1. monoclinic ZrO2, complex of an O-site vacancy and Mg incorporated on the Zr sublattice, charge +1, spin 1/2, on the O site with 3 Zr at a mean 2.09 Å, about C1 symmetry, nucleus: Zr with 7 O at 2.09 to 2.34 Å, 3.9 Å from the atom with the most spin: r2SCAN on HSE06 geometries (remark: this charge is never the stable one; the isotropic part lacks core polarization; in a test radical the isotropic part was over 25% off the all-electron value) axial ⁹¹Zr hyperfine coupling b (A∥ = a + 2b) 0.11 MHz